DFT results

1. LiMnAs [P4/nmm]: harmonic phonons in HSE06 (with PBEsol+U's Born charges) lowest optical phonon at Γ (negative if imaginary) by HSE06 114 cm⁻¹, highest phonon at Γ without the LO shift by HSE06 329 cm⁻¹, lowest phonon among the waves that double the cell (negative if imaginary) by HSE06 37 cm⁻¹, most imaginary phonon (negative, or 0 if there is none) by HSE06 0 cm⁻¹, top of the phonon spectrum by HSE06 380 cm⁻¹, mean phonon frequency by HSE06 179 cm⁻¹